## SrAg$_{3}$SF in P4/nmm
DFT (r2SCAN) results
atomic volume: 18 Å³ per atom

## Rb$_{2}$CdGeTe$_{4}$ in I$\bar{4}$2m
hybrid DFT (HSE06) results
atomic volume: 37 Å³ per atom

## ordered Na$_{0.5}$Li$_{1.5}$CuSn in I$\bar{4}$2d
DFT (r2SCAN) results
atomic volume: 16 Å³ per atom

## Nb3C2H in Immm
DFT (r2SCAN) results
atomic volume: 11 Å³ per atom

## AsP in R3m
r2SCAN+rVV10 results
atomic volume: 27 Å³ per atom

## LiAlGe$_{3}$ in Pnma
HSE06+D3 results
atomic volume: 19 Å³ per atom

## GeSi$_{4}$Se$_{6}$ in F$\bar{4}$3m
DFT (r2SCAN) results
atomic volume: 28 Å³ per atom

## Zr2B3 in Cmcm
DFT (r2SCAN) results
atomic volume: 12 Å³ per atom

## Ti$_{5}$HgB$_{8}$ in P$\bar{6}$m2
DFT (r2SCAN) results
atomic volume: 10 Å³ per atom

## Cs3RbPb2Si2 in P-42c
hybrid DFT (HSE06) results
atomic volume: 45 Å³ per atom

## stannite copper cadmium germanium selenide in I$\bar{4}$2m
hybrid DFT (HSE06) results
atomic volume: 23 Å³ per atom

## ZnWN$_{2}$ in P3m1
hybrid DFT (HSE06) results
atomic volume: 10 Å³ per atom

## La$_{2}$Ti$_{5}$O$_{13}$ in C2
DFT (r2SCAN) results
atomic volume: 12 Å³ per atom

## Be$_{8}$BC$_{3}$ in Pm$\bar{3}$m
DFT (r2SCAN) results
atomic volume: 7 Å³ per atom

## Li$_{2}$Ag$_{4}$PbBr$_{8}$ in C2/m
r2SCAN+rVV10 results
atomic volume: 25 Å³ per atom

## LuHfN2 in P4/nmm, no spin
DFT (r2SCAN) results
atomic volume: 12 Å³ per atom

## GdScRuB$_{6}$ in Pbam
DFT (r2SCAN) results
atomic volume: 10 Å³ per atom

## Li5AuB6C6 in R-3m
DFT (r2SCAN) results
atomic volume: 8 Å³ per atom

## Cu3AgBe2 in Imm2
DFT (r2SCAN) results
atomic volume: 11 Å³ per atom

## Ti4NbN4 in Cm
DFT (r2SCAN) results
atomic volume: 11 Å³ per atom

## CsKAs in R$\bar{3}$m
DFT (r2SCAN) results
atomic volume: 38 Å³ per atom

## ordered Ag$_{2}$Hf$_{0.5}$Ti$_{0.5}$Se$_{3}$ in P3
r2SCAN+rVV10 results
atomic volume: 23 Å³ per atom

## Tl$_{2}$Ti$_{2}$O$_{7}$ in P2$_{1}$
DFT (r2SCAN) results
atomic volume: 12 Å³ per atom

## Sr$_{2}$CaLaIr in P4/mmm
DFT (r2SCAN) results
atomic volume: 40 Å³ per atom